Computed values

Sr2Pt3AgAl4 (space group No. 115), lanthanum substituting for strontium (LaSr), on 1 of 8 sublattice sites
functional: r²SCAN+SOC
remark: doubtful: it includes the strain energy of another functional's geometry
substitution energy: -0.64 eV

rutile RuO2, carbon substituting for oxygen (CO), on 1 of 16 sublattice sites
functional: MS2
remark: doubtful: it includes the strain energy of another functional's geometry
substitution energy: 4.78 eV